## hexagonal close-packed osmium(0001) surface, 13.0 Å film
PET-OMat-S (machine-learned potential) results
γ_surf: 2.7 J m-2

## GaIn4As4Sb in Cm, #8, neutral gallium-on-indium antisite (GaIn) (site 1 of 4), 30-atom cell, from the pure elements
PBEsol results
energy of formation: -0.1 eV

## NaCl-type lutetium bismuthide(0 0 1) surface, 12.5 Å film
LDA results
average DOS within approximately ±0.2 eV of the Fermi level: 0.132 states/eV per atom

## TiHfCN in R3m, (11-20) surface, 9.5 Å film
PBEsol results
remark: doubtful: it includes the strain energy of another functional's geometry
γ_surf: 3.5 J m-2